Calculated properties

With r2SCAN shifted to the HSE06 gap, we obtain for CdLi3Na3Cl8 (R-3m, no. 166) a refractive index at 589 nm (across c) of 1.70 and a refractive index at 589 nm (along c) of 1.69.

Calculations on PtBa3O4 (I4/mmm, no. 139) with r2SCAN shifted to the HSE06 gap yield a refractive index at 589 nm (across c) of 2.32 and a refractive index at 589 nm (along c) of 2.17.

Calculations on La3SbO4Cl4 (Pmm2, no. 25) with r2SCAN shifted to the HSE06 gap yield a refractive index at 589 nm (along a) of 2.10, a refractive index at 589 nm (along b) of 2.09 and a refractive index at 589 nm (along c) of 2.03.

With r2SCAN+rVV10 shifted to the HSE06 gap, we obtain for SnCdPb2Cl8 (P2/m, no. 10) a refractive index at 589 nm (at 32° from c) of 2.09, a refractive index at 589 nm (at 32° from a) of 2.11 and a refractive index at 589 nm (along b) of 2.13.

With r2SCAN+U shifted to the HSE06 gap, we obtain for MoVSrO6 (P1, no. 1) a refractive index at 589 nm (at 10° from c) of 2.00, a refractive index at 589 nm (nearly perpendicular to the ac plane) of 2.24 and a refractive index at 589 nm (at 15° from a) of 2.34.

With r2SCAN+rVV10 shifted to the HSE06 gap, we obtain for MgBr2·4H2O (P21/c, no. 14) a refractive index at 589 nm (along b) of 1.59, a refractive index at 589 nm (along c) of 1.65 and a refractive index at 589 nm (perpendicular to the bc plane) of 1.66.

Calculations on C2H3ClOS (Pnma, no. 62) with r2SCAN+rVV10 shifted to the HSE06 gap yield a refractive index at 589 nm (along a) of 1.89, a refractive index at 589 nm (along b) of 1.56 and a refractive index at 589 nm (along c) of 1.87.

With r2SCAN+rVV10 shifted to the HSE06 gap, we obtain for SnKCsSe2S (C2/m, no. 12) a refractive index at 589 nm (along b) of 2.05, a refractive index at 589 nm (at 62° from a) of 2.20 and a refractive index at 589 nm (at 24° from c) of 2.26.

Calculations on RaSe3 (P-421m, no. 113) with r2SCAN+rVV10 shifted to the HSE06 gap yield a refractive index at 589 nm (across c) of 2.98 and a refractive index at 589 nm (along c) of 2.81.

Calculations on Zn2Ca2LiP3 (P63/mmc, no. 194) with r2SCAN shifted to the HSE06 gap yield a refractive index at 589 nm (across c) of 3.21 and a refractive index at 589 nm (along c) of 3.29.

Calculations on BiSrF5 (C2/c, no. 15) with r2SCAN shifted to the HSE06 gap + SOC yield a refractive index at 589 nm (at 31° from c) of 1.73, a refractive index at 589 nm (along b) of 1.75 and a refractive index at 589 nm (at 34° from a) of 1.76.

With r2SCAN+rVV10 shifted to the HSE06 gap, we obtain for Ag2CeCs2Te4 (C2/m, no. 12) a refractive index at 589 nm (nearly perpendicular to the bc plane) of 2.94, a refractive index at 589 nm (at 6° from c) of 2.78 and a refractive index at 589 nm (along b) of 2.96.

Calculations on Cu2CdGeTe2Se2 (C2) with r2SCAN+rVV10 shifted to the HSE06 gap yield a refractive index at 589 nm (at 27° from c) of 3.16, a refractive index at 589 nm (along b) of 3.15 and a refractive index at 589 nm (at 54° from a) of 3.73.

Calculations on Ti3TeO8 (P1) with r2SCAN shifted to the HSE06 gap yield a refractive index at 589 nm (at 45° from b) of 1.82, a refractive index at 589 nm (at 42° from c) of 1.88 and a refractive index at 589 nm (at 48° from a) of 2.01.

Calculations on USrRbO4 (I4mm, no. 107) with r2SCAN+U shifted to the HSE06 gap yield a refractive index at 589 nm (across c) of 1.88 and a refractive index at 589 nm (along c) of 1.97.

With r2SCAN shifted to the HSE06 gap, we obtain for PdSe (P42/mbc) a refractive index at 589 nm (across c) of 4.90 and a refractive index at 589 nm (along c) of 4.61.

With r2SCAN+rVV10 shifted to the HSE06 gap, we obtain for Tl2CeYS4 (P2/m) a refractive index at 589 nm (along a) of 2.48, a refractive index at 589 nm (along b) of 2.48 and a refractive index at 589 nm (perpendicular to the ab plane) of 2.51.

Calculations on C8H13Br2NO4 (P21, no. 4) with r2SCAN+rVV10 shifted to the HSE06 gap yield a refractive index at 589 nm (at 8° from c) of 1.64, a refractive index at 589 nm (along b) of 1.68 and a refractive index at 589 nm (nearly perpendicular to the bc plane) of 1.77.

With r2SCAN shifted to the HSE06 gap, we obtain for Sr10O25P6 (P3, no. 143) a refractive index at 589 nm (across c) of 1.67 and a refractive index at 589 nm (along c) of 1.68.

Calculations on NiP2O7 (R-3, no. 148) with r2SCAN+U shifted to the HSE06 gap yield a refractive index at 589 nm (across c) of 2.54 and a refractive index at 589 nm (along c) of 2.42.

With r2SCAN shifted to the HSE06 gap, we obtain for PaNaF5 (C2/c, no. 15) a refractive index at 589 nm (along b) of 1.43, a refractive index at 589 nm (along c) of 1.44 and a refractive index at 589 nm (perpendicular to the bc plane) of 1.45.

With r2SCAN+rVV10 shifted to the HSE06 gap, we obtain for Ga4SnTe7 (Pmn21) a refractive index at 589 nm (along a) of 4.02, a refractive index at 589 nm (along b) of 3.71 and a refractive index at 589 nm (along c) of 3.87.

Calculations on Li4Tm3YS8 (R-3m) with r2SCAN shifted to the HSE06 gap yield a refractive index at 589 nm (across c) of 2.46 and a refractive index at 589 nm (along c) of 2.35.

Calculations on FeEuSr2O5 (Fmmm, no. 69) with r2SCAN+U shifted to the HSE06 gap yield a refractive index at 589 nm (along a) of 2.71, a refractive index at 589 nm (along b) of 2.42 and a refractive index at 589 nm (along c) of 2.26.

Calculations on CrMoO4 (I41md) with r2SCAN+U shifted to the HSE06 gap yield a refractive index at 589 nm (across c) of 3.13 and a refractive index at 589 nm (along c) of 3.18.

Calculations on inverse spinel CuGa2O4 (Imma) with r2SCAN shifted to the HSE06 gap yield a refractive index at 589 nm (along a) of 2.07, a refractive index at 589 nm (along b) of 2.07 and a refractive index at 589 nm (along c) of 1.98.

With r2SCAN shifted to the HSE06 gap, we obtain for stannite Cu2CdSnS4 (I-42m) a refractive index at 589 nm (across c) of 2.99 and a refractive index at 589 nm (along c) of 3.11.

With r2SCAN+rVV10 shifted to the HSE06 gap, we obtain for AuAgBaSiTe4 (C2, no. 5) a refractive index at 589 nm (along b) of 3.35, a refractive index at 589 nm (at 66° from c) of 3.66 and a refractive index at 589 nm (at 24° from a) of 3.83.

With r2SCAN shifted to the HSE06 gap, we obtain for YMgO4B (Pnma, no. 62) a refractive index at 589 nm (along a) of 1.75, a refractive index at 589 nm (along b) of 1.74 and a refractive index at 589 nm (along c) of 1.75.

Calculations on C11H11CdNO5 (P-1, no. 2) with r2SCAN+rVV10 shifted to the HSE06 gap yield a refractive index at 589 nm (at 47° from a) of 1.61, a refractive index at 589 nm (at 11° from b) of 1.74 and a refractive index at 589 nm (at 43° from a) of 1.84.

With r2SCAN+U shifted to the HSE06 gap, we obtain for MnTlO3 (C2/c, no. 15) a refractive index at 589 nm (at 55° from a) of 2.78, a refractive index at 589 nm (along b) of 3.33 and a refractive index at 589 nm (at 19° from c) of 3.42.

Calculations on KEuAsO4 (P21/m) with r2SCAN shifted to the HSE06 gap yield a refractive index at 589 nm (nearly perpendicular to the ab plane) of 1.85, a refractive index at 589 nm (along b) of 1.92 and a refractive index at 589 nm (at 9° from a) of 1.97.